DFT results

O/Nb(110) with 9.8 O atoms nm⁻² adsorbed on the originally clean surface, simulation cell with a 0.92 nm² cross-section parallel to the surface by r²SCAN+rVV10 (remark: from a provisional projection) => mean ICOHP for O-Nb pairs where the added O binds to 3 Nb -4.40 eV, average O–Nb ICOBI of added O atoms coordinated to 3 Nb 0.58